Computed values

crystal	space group	system	method	remark	total energy with respect to the face-centered cubic phase [meV atom⁻¹]
bcc platinum	-	-	r2SCAN	doubtful: it includes the strain energy of another functional's geometry	87.13
hcp Ag	P63/mmc	-	EAM (force field)	-	0.33
hcp aluminum	-	hcp (A3) input geometry	LDA (VWN)	doubtful: it includes the strain energy of another functional's geometry	33.84
cubic iridium	Fd-3m	-	PET-OMAD-S (machine-learned potential)	-	841.8
2H-gold	-	hcp (A3) input geometry	RPBE	doubtful	-1.14
Ni	P6/mmm	-	PBE	doubtful: it includes the strain energy of another functional's geometry	128.1
W	Pm-3n	-	PET-OMAD-S (machine-learned potential)	-	-392.5